DFT results

Task: estimate the WC result for Lu$_{8}$CNO$_{6}$ (Fm$\bar{3}$m) (remark: doubtful: it includes the strain energy of another functional's geometry).
Answer: mixing energy relative to Lu$_{4}$NO$_{3}$ and Lu$_{4}$CO$_{3}$ in the Pm$\bar{3}$m structure -3.595 meV/atom